Calculated properties

| compound | system | theory | remark | Fermi-referenced Co 2p3/2 XPS binding energy calibrated to a single measured peak [eV] |
|---|---|---|---|---|
| adsorbate-free Co (0001) facet | surface Co atom (bonded to 9 Co, and to Ga of the adsorbate; level with the adsorbate-free surface's top heavy atom; one of 3 alike) beside reacted GaMe3 (split into CH3Ga (on Co) and 2 × CH3 (on Co)), adsorbate coverage of 1.19 per nm² | RPBE ΔSCF on r2SCAN+rVV10 geometries | its lab check passed, but had no case like this; its calibration, in a metal, may not carry over; other products may be lower; about the mean of a spin-split line | 778.16 |
| clean CoSi₂(111) surface with Si–Co–Si trilayer termination | surface Co atom (bonded to 7 Si, and to C of the adsorbate; 0.3 Å below the adsorbate-free surface's top heavy atom) beside intact adsorbed CO, adsorbate coverage of 0.91 per nm² | RPBE ΔSCF on r2SCAN+rVV10 geometries | its lab check passed, but had no case like this; its calibration, in a metal, may not carry over | 779.06 |